Simulation summary

Task: estimate the DFT-r2SCAN result for Pt2NI in P-4m2.
Answer: electronic density of states near the Fermi level (within about 0.2 eV) 0.371 states/eV per atom and ⟨vF⟩ 2.857 10⁵ m/s

Task: estimate the DFT-PBEsol result for Ba₂O₆RuTa in #225.
Answer: electronic density of states near the Fermi level (within about 0.2 eV) 0.346 states/eV per atom, near-EF spin polarization -77.54 %, max. atomic spin moment ms 0.579 μ_B, Voigt–Reuss–Hill shear modulus 98.20 GPa, E_VRH 250.7 GPa and isotropic Poisson ratio (VRH) 0.277